Computed values

Q: What does HSE06 give for a substitutional tantalum impurity at the tin site (TaSn) in SnHf2GeO8 in Pm, monoclinic (substitution level 1/4)?
A: The calculated width of the largest electronic gap close to E_F is 3.427 eV, the calculated energy separation between the highest filled and lowest empty states is 0.717 eV, the cell spin magnetic moment is 1 Bohr magnetons and the maximum atom-resolved spin moment is 0.445 Bohr magnetons.

Task: estimate the r2SCAN result for a neutral zinc monovacancy (VZn) (site 1 of 2) in Zn4Pd5Ta in P4/mmm, tetragonal (40-atom supercell, elemental reference states).
Answer: formation energy E_f 1.53 eV

Task: estimate the r2SCAN result for a (101) surface slab of IrTa (around 11 Å thick, {210} surface in the parent cubic setting).
Answer: WF 4.86 eV

Q: What does r2SCAN+rVV10 give for the (100) face of CsH2I in Pmmn, orthorhombic (10.8 Å thin film)?
A: The electron affinity χ is 0.85 eV.